Within HSE06 on r²SCAN geometries, an In atom (bonded to 5 O and 1 H; to 5 O without the defect; 2.14 Å from the defect) at interstitial H (charge -1; as H on metal; nearest metals Ga at 1.6 Å, In at 2.1 Å, Ga at 2.9 Å, Ga at 3.3 Å and Ga at 3.7 Å) in amorphous In-Ga-Zn oxide (In:Ga:Zn = 2:1:1) (remark: such values missed their lab check, which had only other elements; a learned potential made the glass; usually not the lowest form at this charge; includes a lasting rearrangement of the glass) is found to have a quadrupole coupling C_Q of ¹¹⁵In of -198 MHz.